| Crystal | Space group | System | Theory | Result |
|---|---|---|---|---|
| silver bismuth fluoride AgBiF4 | P4/mmm, #123 | vacancy on the F sublattice (VF), Δμ at the growth limit of lowest defect ΔHf | r2SCAN with HSE06 band edges | formation energy with Fermi level at valence band top (charge +1) -0.62 eV; formation energy with Fermi level at valence band top (charge 0) 2.71 eV; formation energy with Fermi level at valence band top (charge -1) 5.29 eV |
| chalcopyrite CdSiSb2 | - | Ni substitutional on Cd (NiCd), Δμ at the growth limit of lowest defect ΔHf | r2SCAN+rVV10 with HSE06 band edges | formation energy with Fermi level at valence band top (charge +2) 2.63 eV; formation energy with Fermi level at valence band top (charge +1) 2.13 eV; formation energy with Fermi level at valence band top (charge 0) 1.83 eV; formation energy with Fermi level at valence band top (charge -1) 2.12 eV; formation energy with Fermi level at valence band top (charge -2) 2.84 eV |